Calculated properties

The reaction H2(g) → H* + H* (dissociative adsorption; H goes to the N rest atom and H to the Ga adatom) at an adatom and the nearest rest atom (bare Ga and bare N) on clean GaN(000-1)-(2×2) with Ga adatoms (1.05 nm² cell) was studied in rev-vdW-DF2//r2SCAN+rVV10 (remark: r2SCAN+rVV10 missed its lab check on barriers), where its barrier height referenced to the adsorbed state equals 0.29 eV, its saddle-point energy relative to the separated reactants equals 0.20 eV and its reverse reaction barrier equals 2.81 eV.
the gas-phase dissociative ionization e⁻ + GeCl2(OH) → GeCl(OH) + Cl⁺ + 2 e⁻ was studied in r2SCAN-D4//ωB97X-D3(BJ) (remark: not checked against measurements), where its thermochemical onset at 0 K equals 15.06 eV.